Computed values

V_O (q = 0) in Li2NbSbO6 in No. 148 (40-atom supercell) was studied in GGA-PBE (remark: doubtful: the cells may differ in a second way, such as a distortion that only some of them made, so their differences needn't come from the stated change), where its average displacement of first-nearest-neighbor atoms away from the defect site equals 0.052 Å and its largest host-atom relaxation distance equals 1.026 Å. A neutral Ge vacancy (site 1 of 6) in Ge6Si in C2/m (42-atom cell) was studied in GGA-PBE, where its average displacement of first-nearest-neighbor atoms away from the defect site equals -0.351 Å and its largest host-atom relaxation distance equals 0.488 Å. V_O (q = 0) (site 3 of 3) in BaSrNb2O6 in No. 123 (30-atom supercell) was studied in GGA-PBE, where its average displacement of first-nearest-neighbor atoms away from the defect site equals 0.010 Å and its largest host-atom relaxation distance equals 0.052 Å. Within r²SCAN, V_Sc (q = 0) in BaSc4Si3 in No. 123 (32-atom supercell) is found to have an average displacement of first-nearest-neighbor atoms away from the defect site of -0.064 Å and a largest host-atom relaxation distance of 0.251 Å. Si_Ge (q = 0) (site 2 of 4) in SiGe7 in No. 35 (biaxially strained by -1% in the (110) plane, cell of 32 atoms) was studied in GGA-PBEsol, where its average displacement of first-nearest-neighbor atoms away from the defect site equals -0.040 Å and its largest host-atom relaxation distance equals 0.041 Å. A neutral Ta vacancy in TaNbN2 in Pmm2 (32-atom cell) was studied in GGA-PBE, where its average displacement of first-nearest-neighbor atoms away from the defect site equals 0.114 Å and its largest host-atom relaxation distance equals 0.148 Å. V_Pd (q = 0) in L10 PtPd in No. 123 (biaxially strained by -0.75% in the (001) plane, cell of 32 atoms) was studied in GGA-PBE, where its average displacement of first-nearest-neighbor atoms away from the defect site equals -0.057 Å and its largest host-atom relaxation distance equals 0.088 Å. Within GGA-PBEsol, V_O (q = 0) (4-fold site) in pyrochlore Cd2Sb2O7 (44-atom supercell) is found to have an average displacement of first-nearest-neighbor atoms away from the defect site of 0.082 Å and a largest host-atom relaxation distance of 0.085 Å. A neutral S-on-Se antisite (site 1 of 2) in WSeS in C2/m (24-atom cell) was studied in PBE+D3(BJ), where its average displacement of first-nearest-neighbor atoms away from the defect site equals -0.021 Å and its largest host-atom relaxation distance equals 0.028 Å. Within GGA-PBEsol, Ge_Sn (q = 0) in SnSi3CGe3 in No. 156 (32-atom supercell) is found to have an average displacement of first-nearest-neighbor atoms away from the defect site of -0.123 Å and a largest host-atom relaxation distance of 0.148 Å. Within GGA-PBE, a neutral Zr vacancy in ZrNi2 in Fd-3m (24-atom cell) is found to have an average displacement of first-nearest-neighbor atoms away from the defect site of -0.070 Å and a largest host-atom relaxation distance of 0.549 Å. A neutral Mg vacancy (site 2 of 2) in Mg2SnSiN4 in I-4 (32-atom cell) was studied in GGA-PBEsol, where its average displacement of first-nearest-neighbor atoms away from the defect site equals 0.198 Å and its largest host-atom relaxation distance equals 0.200 Å. V_N (q = 0) (site 2 of 12) in In4YGaAl6N12 in No. 1 (24-atom supercell) was studied in GGA-PBEsol, where its average displacement of first-nearest-neighbor atoms away from the defect site equals -0.005 Å and its largest host-atom relaxation distance equals 0.217 Å. V_Hf (q = 0) (site 1 of 2) in GeHf3O8 in No. 5 (24-atom supercell) was studied in GGA-PBE, where its average displacement of first-nearest-neighbor atoms away from the defect site equals -0.118 Å and its largest host-atom relaxation distance equals 1.291 Å. V_C (q = 0) in 2H-SiC (36-atom supercell) was studied in GGA-PBE, where its average displacement of first-nearest-neighbor atoms away from the defect site equals -0.029 Å and its largest host-atom relaxation distance equals 0.054 Å. A neutral Ge-on-Te antisite in Ge2STe in Cm (under -2% of biaxial strain in the (100) plane ({0001} on the underlying hexagonal axes), 36-atom cell) was studied in GGA-PBEsol, where its average displacement of first-nearest-neighbor atoms away from the defect site equals -0.235 Å and its largest host-atom relaxation distance equals 0.284 Å. V_In (q = 0) in chalcopyrite LiInSe2 (32-atom supercell) was studied in GGA-PBEsol, where its average displacement of first-nearest-neighbor atoms away from the defect site equals -0.263 Å and its largest host-atom relaxation distance equals 4.085 Å. Te_Sb (q = 0) (site 2 of 2) in SnGeSb4Te8 in No. 12 (42-atom supercell) was studied in rVV10, where its average displacement of first-nearest-neighbor atoms away from the defect site equals 0.034 Å and its largest host-atom relaxation distance equals 0.260 Å. V_Pt (q = 0) (site 1 of 7) in Pt7PdGeSi7 in No. 6 (32-atom supercell) was studied in GGA-PBEsol, where its average displacement of first-nearest-neighbor atoms away from the defect site equals -0.112 Å and its largest host-atom relaxation distance equals 0.364 Å. Ca_Sr (q = 0) (site 2 of 2) in Sr3Ca2O5 in No. 12 (30-atom supercell) was studied in DFT-LDA, where its average displacement of first-nearest-neighbor atoms away from the defect site equals -0.075 Å and its largest host-atom relaxation distance equals 0.078 Å. V_Fe (q = 0) in NbFeB in No. 157 (27-atom supercell) was studied in GGA-PBEsol, where its average displacement of first-nearest-neighbor atoms away from the defect site equals -0.006 Å and its largest host-atom relaxation distance equals 0.105 Å. V_Fe (q = 0) in Fe2O3 in No. 167 (40-atom supercell) was studied in GGA-PBE, where its average displacement of first-nearest-neighbor atoms away from the defect site equals 0.088 Å and its largest host-atom relaxation distance equals 0.165 Å. V_Se (q = 0) (site 4 of 5) in Hf3SSe5 in No. 156 (36-atom supercell) was studied in r2SCAN+D3(BJ), where its average displacement of first-nearest-neighbor atoms away from the defect site equals 0.057 Å and its largest host-atom relaxation distance equals 0.057 Å. Within GGA-PBE, V_Hg (q = 0) in NaLiHg in No. 187 (36-atom supercell) is found to have an average displacement of first-nearest-neighbor atoms away from the defect site of 0.006 Å and a largest host-atom relaxation distance of 0.026 Å. Cu_Ru (q = 0) (site 5 of 5) in Ta6NbRu5Cu2 in No. 6 (28-atom supercell) was studied in GGA-PBEsol, where its average displacement of first-nearest-neighbor atoms away from the defect site equals 0.004 Å and its largest host-atom relaxation distance equals 0.057 Å. V_Si (q = 0) (4-fold site) in Ge3Si3N8 in No. 44 (28-atom supercell) was studied in GGA-PBE, where its average displacement of first-nearest-neighbor atoms away from the defect site equals 0.340 Å and its largest host-atom relaxation distance equals 0.468 Å. V_C (q = 0) (site 4 of 6) in PbSiC2 in No. 156 (36-atom supercell) was studied in GGA-PBEsol, where its average displacement of first-nearest-neighbor atoms away from the defect site equals 0.014 Å and its largest host-atom relaxation distance equals 0.323 Å. Pb_Pt (q = 0) (site 3 of 4) in Pt10HgPbSi2 in No. 47 (28-atom supercell) was studied in GGA-PBEsol, where its average displacement of first-nearest-neighbor atoms away from the defect site equals 0.079 Å and its largest host-atom relaxation distance equals 0.226 Å. V_As (q = 0) (next to 3 Mg and 1 Sn) in MgSnAs2 in No. 160 (28-atom supercell) was studied in GGA-PBE, where its average displacement of first-nearest-neighbor atoms away from the defect site equals 0.050 Å and its largest host-atom relaxation distance equals 0.432 Å. V_N (q = 0) (site 1 of 2) in beta-Si3N4 in No. 176 (28-atom supercell) was studied in DFT-LDA, where its average displacement of first-nearest-neighbor atoms away from the defect site equals -0.091 Å and its largest host-atom relaxation distance equals 0.093 Å. Within r²SCAN, V_Cd (q = 0) (site 2 of 2) in Cd3MgS2Se2 in No. 35 (32-atom supercell) is found to have an average displacement of first-nearest-neighbor atoms away from the defect site of -0.079 Å and a largest host-atom relaxation distance of 0.110 Å. V_Sb (q = 0) (site 1 of 2) in GeSb2Se4 in No. 160 (28-atom supercell) was studied in rev-vdW-DF2, where its average displacement of first-nearest-neighbor atoms away from the defect site equals -0.014 Å and its largest host-atom relaxation distance equals 0.160 Å.